[PET-OMat-S (machine-learned potential)] KCuH3 (I4/mmm), on the lattice of KAuH3: polycrystalline shear modulus in the Voigt-Reuss-Hill approximation = 7.58 GPa, polycrystalline Young's modulus (Hill) = 14.90 GPa, single-crystal elastic constant C11 = 13.95 GPa, single-crystal elastic constant C12 = -2.63 GPa, single-crystal elastic constant C13 = 0.76 GPa, single-crystal elastic constant C33 = 19.17 GPa
[PET-OMat-S (machine-learned potential)] Y2Al3 (Cmcm): polycrystalline shear modulus in the Voigt-Reuss-Hill approximation = 37.92 GPa, polycrystalline Young's modulus (Hill) = 93.53 GPa, Poisson's ratio (Voigt–Reuss–Hill average) = 0.233, isotropic aggregate VP = 5.341 km s⁻¹, polycrystalline transverse sound velocity = 3.150 km s⁻¹, Debye temperature ΘD from the average sound velocity = 368.1 K